DFT results

1. Mg3CoMn6O16 (P3m1): PBEsol (remark: not the ground state) calculated energy gap 0.31 eV
2. TiPdGe (F-43m): WC CBM effective mass 1.15 m_0